NbV3O10 (space group Pm) / GGA-PBEsol (remark: doubtful: it includes the strain energy of another functional's geometry) / ΔEf: -2.37 eV per atom
Ta3MoIr8Co4 (space group Cm) / GGA-PBEsol / ΔEf: -0.46 eV per atom
La3Y5Bi4As2Te2 (space group #8) / GGA-PBEsol / ΔEf: -1.25 eV per atom
Sc8P4Se3S (space group Fmm2) / PET-OMAD-S (machine-learned potential) / ΔEf: -1.74 eV per atom
FeOs2RuAl8 (space group #6) / r²SCAN / ΔEf: -0.47 eV per atom
K2CuSb (space group #63) / SevenNet-l3i5 (machine-learned potential) / ΔEf: -0.34 eV per atom
Fe6CrMo2Mn3 (space group #71) / GGA-PBEsol / ΔEf: 0.07 eV per atom
Rh4CoNi5 (space group #12) / r²SCAN / ΔEf: 0.01 eV per atom
Ti2Ge (space group #140) / AM05 (remark: doubtful: it includes the strain energy of another functional's geometry) / ΔEf: -0.63 eV per atom
RuNiGe4 (space group #140) / DFT-LDA / ΔEf: -0.22 eV per atom
Ge5C3 (space group #121) / r²SCAN / ΔEf: 0.49 eV per atom
YCuSnS3 (space group Ama2) / MACE-MPA-0 (machine-learned potential) / ΔEf: -1.05 eV per atom
Sb3Se2S (space group #1) / r2SCAN+D3(BJ) (remark: doubtful: it includes the strain energy of another functional's geometry) / ΔEf: -0.15 eV per atom
Cs3GaP2 (space group #14) / GGA-PBEsol / ΔEf: -0.45 eV per atom
In7GaSe5S3 (space group #6) / PBEsol+D3(BJ) (remark: doubtful: it includes the strain energy of another functional's geometry) / ΔEf: -0.52 eV per atom
ScMn2C2 (space group #70) / MACE-MPA-0 (machine-learned potential) / ΔEf: -0.38 eV per atom
TaWN2 (space group #36) / DFT-LDA (remark: doubtful: it includes the strain energy of another functional's geometry) / ΔEf: -1.27 eV per atom
Cs3Bi3S3Te2Se (space group Cm) / GGA-PBEsol / ΔEf: -0.73 eV per atom
Y5ScCu4 (space group #123) / HSE (remark: doubtful: it includes the strain energy of another functional's geometry) / ΔEf: -0.18 eV per atom
ZrPd2Cu (space group #59) / MACE-MPA-0 (machine-learned potential) / ΔEf: -0.61 eV per atom
BaN3Br (space group #11) / PBEsol+D3 (remark: doubtful: it includes the strain energy of another functional's geometry) / ΔEf: -1.11 eV per atom
SrRhNiSb2 (space group #129) / GGA-PBEsol / ΔEf: -0.64 eV per atom
Sn3AsTe2 (space group C2/m) / PET-MAD-S 1.6 (machine-learned potential) / ΔEf: -0.18 eV per atom
Ga2Te3Se2 (space group #12) / r2SCAN+D3(BJ) / ΔEf: -0.35 eV per atom